r²SCAN on r²SCAN+rVV10 geometries gives a free-standing (011) slab of polar orthorhombic (Pca21) Hf₀.₅Zr₀.₅O₂ with 8 cation layers (polar along c, alternating Hf/Zr cation planes, 37 Å² surface cell with 1 O per face exchanged for 2 Cl each, faces named after the polarization direction as cut) (remark: not checked against measurements) a total energy of the corresponding bulk phase relative to the bulk m-phase (P21/c) of 54.6 meV per cation.
PBEsol ΔSCF on r²SCAN+rVV10 geometries predicts that a surface O atom (bonded to Si, and to C of the adsorbate; 1.8 Å below the adsorbate-free surface's top heavy atom) beside reacted CO (inserted into a surface Si-O bond) on amorphous SiO₂ after drying, with 1.4 free OH/nm² and exposed, strained Si centers (θ = 0.69 nm⁻²) (remark: its lab check passed, but had no case like this; one small patch, and a learned potential made the glass; the surface is metastable, as it has a lower form; other products may be lower) has an O 1s core-level binding energy (CLBE, from the surface's pre-adsorption vacuum level, aligned to one measured peak) of 538.45 eV and an O 1s chemical shift referenced to the substrate's own O 1s line of 0.27 eV.
r²SCAN gives a C-vacancy complex in Si (μ_tot(q = +1) = 1 μB, μ_tot(q = 0) = 0 μB) (remark: the spin is unsure; may be a broken-symmetry spin state; the carrier changes its orbital on the way; from an extrapolated curve; such barriers missed their lab check, and real ones can be far lower) a classical barrier for electron capture at charge state +1 (configuration-coordinate diagram) of 0.85 eV.
r²SCAN-D4//ωB97X-D3(BJ) gives the formation of the N⁺/CI⁻ ion pair in electron collisions with free ICN molecules (parent molecule: cyanogen iodide) (remark: not checked against measurements) a reaction threshold energy from thermochemistry at 0 K of 20.95 eV.
transition-state theory on rev-vdW-DF2//r²SCAN+rVV10 predicts that the reaction N-H* + SiMe3(NMe2) → N-SiMe3* + HNMe2 (SiMe3(NMe2) = (dimethylamino)trimethylsilane) on NH/TiN(111) (1 ML, adsorbed at the next-layer N sites) (in-plane cell area 0.93 nm², pressure of the gas 10 Pa) (remark: this method missed its lab check on sticking probabilities) has a log10 of the site-normalized net reaction rate in s⁻¹ at 150 °C, with competing channels neglected of -28.8, a log10 of the site-normalized net reaction rate in s⁻¹ at 250 °C, with competing channels neglected of -24.1, a log10 of the site-normalized net reaction rate in s⁻¹ at 350 °C, with competing channels neglected of -20.9 and a log10 of the site-normalized net reaction rate in s⁻¹ at 450 °C, with competing channels neglected of -18.6.
r²SCAN+rVV10 predicts that one Ne atom in a-TiO₂ (lowest-energy site in one cell, centered 2.39 Å from the nearest atom of the pristine glass, shortest contact Ne–O 2.51 Å) (remark: not checked against measurements; a learned potential made the glass) has a dissolution energy (referenced to the free gas, negative if favorable) of 0.16 eV and a change in zero-point energy on dissolution of 0.03 eV.
HISS predicts that a single N-for-O substitution in an amorphous InGaZnO₄ model obtained by cooling at 270 K ps⁻¹ (O site, original bond lengths Ga–O 1.83 Å, Zn–O 2.02 Å, In–O 2.14 and 2.21 Å) (remark: a learned potential made the glass; not checked against measurements, and a related check on crystals missed; a single hole may be bound too weakly; one site in one model) has a donor ionization energy (+1/0) of 1.74 eV, a transition level ε(0/-1) measured down from the CBM of 1.63 eV, a transition level ε(+1/0) measured from the VBM of 1.83 eV and an acceptor ionization energy (0/-1) of 1.93 eV.
PBE0-D3(BJ) gives the gas-phase reaction Al(iPr-amd)(CH3)2 → Al(CH3CH(CH2)NC(CH3)NCH(CH3)CH3)(CH3) + CH4 (iPr-amd: N,N'-diisopropylacetamidinate) (remark: the same calculation in ωB97M-V missed its lab check on main-group barriers) a ΔH‡(298 K), single step of 268.2 kJ mol⁻¹ and a ΔS‡ at 298 K and 1 bar for one step of -18 J/(mol K).
r²SCAN+rVV10 gives SiH2(NHtBu)2 adsorbed on Mo(110), with half a layer of O in threefold hollows (2×1) (coverage 0.55 per nm², intact) (remark: not checked against measurements; at best metastable, as a reacted form is lower in r2SCAN+rVV10) a binding energy to the surface (negative if bound) of -1.60 eV.
LC-ωPBE-D3(BJ)/SMD//B3LYP-D4 gives the oxidation by aqueous H₂O₂ of the Si–Si bond in silicon modeled as a Si(OH)₃–SiH₃ cluster (1 further explicit water, etchant at 1 mol/L, multistep oxidation) (remark: this method missed its lab check; the change with temperature is unreliable) a log10(k_Eyring/s⁻¹) per bond at 80 °C with 1 mol/L etchant of -5.9.
r²SCAN predicts that (111) cleavage with Ni replacing Cu atoms at the fracture plane in Cu (Fm3̄m) (4.52 Ni atoms/nm² (1 per 4 primitive surface cells), charge-neutral supercell, cleaved between atomic layers 2.06 Å apart, Ni on the relaxed cleavage surface) has a work function (of the face with Ni) of 4.88 eV.
HISS predicts that a Tc-for-Si substitution in 4H-SiC (at a hexagonal (h) Si lattice site, total spin moment 1 μB in the 0 charge state and 0 μB in the -1 charge state) (remark: such values missed their lab check) has a FWHM at 0 K of the luminescence from electron capture by a centre of charge 0 of 0.35 eV and a luminescence band width at 0 K for capture of a hole by the defect with charge -1 of 0.36 eV.
r²SCAN+rVV10 predicts that one Cu atom on free-standing monolayer 1H-MoSe2 with a vacancy of one Mo and all its six Se neighbours (remark: this method missed its lab check; the empty opening is metastable) has an adsorption energy at the most stable site, relative to the isolated atom (positive = bound) of 4.45 eV, an E_f at the lowest-energy site (μ_Cu = bulk Cu) of -0.31 eV and a ΔE at the most stable site, relative to an adatom on the defect-free sheet of -2.83 eV.
r²SCAN gives an In atom (neighbours O at 2.10, 2.17, 2.23 and 2.36 Å; H at 1.80 Å; nearest metal Ga at 3.17 Å; 1.8 Å from the defect) at an O vacancy holding one H (charge 0; as H on metal; the missing O was bonded to 1 In, 1 Ga and 1 Zn; nearest metals In at 1.9 Å, Zn at 2.1 Å, Ga at 2.3 Å, In at 3.3 Å and In at 3.4 Å) in amorphous 2:3:1 indium-gallium-zinc oxide (remark: a learned potential made the glass; it may ionize in a larger cell; this form is never the stable one in HSE06) a s-orbital spin population in the atom's PAW sphere of -0.011 electrons, a l = 1 projected spin population in the atom's PAW augmentation sphere of 0.002 electrons and an atomic d spin population ρ_d within the PAW radius of 0.011 electrons.
transition-state theory on rev-vdW-DF2//r²SCAN+rVV10 gives the reaction BuCCH → C6H9* + H* (by C-H scission; BuCCH = 1-hexyne) on amorphous HfO₂ surface with an OH density of 6.7 nm⁻² (in-plane cell area 1.19 nm², pressure of the gas 10 Pa) (remark: this method missed its lab check on sticking probabilities; one patch of a glass that a learned potential made; the product can fall back, so it assumes a further step that takes 1 s; with estimated vibrations) a log10 of the site-normalized net reaction rate in s⁻¹ at 150 °C, with competing channels neglected of -15.0, a log10 of the site-normalized net reaction rate in s⁻¹ at 250 °C, with competing channels neglected of -15.0, a log10 of the site-normalized net reaction rate in s⁻¹ at 350 °C, with competing channels neglected of -15.0 and a log10 of the site-normalized net reaction rate in s⁻¹ at 450 °C, with competing channels neglected of -14.9.
GGA-PBEsol predicts that Dy-doped polar orthorhombic Hf₀.₅Zr₀.₅O₂ (Pca2₁) with Dy on 6.25% of cation sites and charge-compensating vacancies on 1.56% of O sites (fully relaxed, single Hf₁₅Zr₁₅Dy₂O₆₃ SQS) has a mean static dielectric constant at fixed strain of 24.2, an ε_a at fixed strain (static, long axis) of 21.1, a clamped static relative permittivity along b of 26.0 and a κ along the polar axis c (static, fixed strain) of 25.6.
rev-vdW-DF2 gives CH₂CO* → CHCO* + H* on Ru(101̄1) a breaking C-H bond distance at the TS of 1.58 Å, an imaginary frequency of the transition state (magnitude, rigid slab) of 919 cm⁻¹, a Bader charge on the adsorbate in the transition state (net) of -0.91 e and a zero-point energy correction to the forward activation energy of -0.17 eV.
transition-state theory on rev-vdW-DF2//r²SCAN+rVV10 predicts that the reaction O-H* + MoOCl4 → O-MoCl4(OH)* on amorphous Ta₂O₅ surface with an OH density of 4.7 nm⁻² (in-plane cell area 1.27 nm², pressure of the gas 10 Pa) (remark: this method missed its lab check on sticking probabilities; includes a surface proton's move; one patch of a glass that a learned potential made; the product can fall back, so it assumes a further step that takes 1 s; the slab has a lower form; with estimated vibrations) has a log10 of the site-normalized net reaction rate in s⁻¹ at 150 °C, with competing channels neglected of -7.8, a log10 of the site-normalized net reaction rate in s⁻¹ at 250 °C, with competing channels neglected of -6.9, a log10 of the site-normalized net reaction rate in s⁻¹ at 350 °C, with competing channels neglected of -7.9 and a log10 of the site-normalized net reaction rate in s⁻¹ at 450 °C, with competing channels neglected of -8.7.
RPBE//rev-vdW-DF2 predicts that the reaction AlCpI* → AlI* + (Cp)* on Al-terminated Al3Ta(110) has an activation energy from the adsorbed reactant of 0.68 eV.
HSE gives a nitrogen–silicon divacancy in beta-Si₃N₄ (P6₃/m) (N sublattice position coordinated by 3 Si atoms, mean separation 1.73 Å, total spin magnetization 0 μB (charge state -1), 1 μB (charge state -2), metastable state of the -1 defect) (remark: a lower electronic state was found; one charge is never the lowest (negative U); such barriers missed their lab check, and real ones can be far lower) a ΔE_b for hole capture, q = -2 (classical, from potential energy curves along the configuration coordinate) of 0.07 eV and a hole capture barrier from Marcus theory (initial charge state -2) of 0.05 eV.
r²SCAN gives shear displacement of 1/6[112̄] across the (111) slip plane in GaP (F4̄3m) (glide set, p-type, free carriers 2×10²⁰ /cm³) a magnitude of the slip vector of 2.226 Å.
HSE06 + transition-state theory with a kT/h prefactor gives an In dangling bond with two As and one O back bonds near the interface between HfO₂ and In-terminated InAs(001) (0.3 Å into the InAs from interface 1, the upper cation-terminated (001) face of InAs against HfO2, total charge 0, reaction: In• + H2 → In-H + H) (remark: one path at one site in one model; the released atom ends up bonded, not free; not checked against measurements) a log10 of the forward rate constant (s⁻¹) from the ZPE-corrected barrier at 125 °C of -3.6, a log10 of the forward rate constant (s⁻¹) from the ZPE-corrected barrier at 400 °C of 3.4, a decadic logarithm of the ZPVE-corrected rate constant of the reverse reaction in s⁻¹ at 125 °C of 10.6 and a decadic logarithm of the ZPVE-corrected rate constant of the reverse reaction in s⁻¹ at 400 °C of 11.8.
transition-state theory with Eckart tunneling on ωB97M-V//ωB97X-D3(BJ) predicts that the gas-phase oxidative-addition pathway from Ru(CH₂CHCHCH₂)(CO)₂ + SiH₂Cl₂ to Ru(CH₂CHCHCH₂)(SiH₂Cl)Cl(CO)₂ (remark: this method missed its lab check on rates; overstated, as the saddle lies below the reactants; may be far slower at low pressure) has a log10 P_rxn (per collision, T = 100 °C, high-pressure limit) of -4.9, a log10 P_rxn (per collision, T = 200 °C, high-pressure limit) of -5.3, a log10 P_rxn (per collision, T = 300 °C, high-pressure limit) of -5.5 and a log10 P_rxn (per collision, T = 400 °C, high-pressure limit) of -5.7.
binary-encounter-Bethe (BEB) theory on Hartree-Fock orbitals with an ωB97M-V threshold predicts that gaseous HfCl2I (name: dichloroiodohafnium) (remark: not checked against measurements; Hartree-Fock's electronic state may differ from DFT's) has a maximum of the total ionization cross section σ_ion(E) for electron collisions of 15.1 Å² and a peak position of the electron-impact ionization cross section of 64 eV.